amorphous SiO2 with 4.1 Si-CH3 per nm², etch step (*O)3Si(CH3) + HF(g) → (*O)2SiF(CH3) + *OH (HF breaking the Si-O back bond), at the Si that starts bonded to O at 1.62, O at 1.64, O at 1.67 and C at 1.85 Å, whose 1.62 Å bond breaks, 1.45 nm² cell | HSE06-D3(BJ)//r²SCAN+rVV10 (remark: not checked against measurements; one patch of a glass that a learned potential made; one site of one small amorphous model) | E$_{ads}$ of the reactant (negative if bound) -0.38 eV | net energy change from non-interacting reactants to product at the preferred site among those tested -2.07 eV
otherwise H-passivated Si(001)-2×1 surface with rebonded SB steps, reaction AsH2C(CH3)3(g) → AsHC(CH3)3* + H* (dissociative adsorption) at the two atoms of the upper terrace's last dimer (bare Si and bare Si), 4.73 nm² slab cell | RPBE//r²SCAN+rVV10 (remark: not checked against measurements) | reactant adsorption energy (negative if bound) -0.39 eV | E$_{rxn}$ (product vs. separated reactants) -1.64 eV
Cl-passivated Ge(111), reaction AsH3(g) + Cl* → AsH2* + HCl(g) (exchange with a surface group; the two bonds swap partners) at a surface Ge atom, 1.25 nm² slab cell | rev-vdW-DF2//r²SCAN+rVV10 (remark: not checked against measurements) | reactant adsorption energy (negative if bound) -0.10 eV | reaction energy with both reactants and products at infinite separation -0.11 eV | ΔE$_{rxn}$ from the separated reactants to the adsorbed products, prior to desorption -0.26 eV | E$_{des}$ of the gaseous product 0.16 eV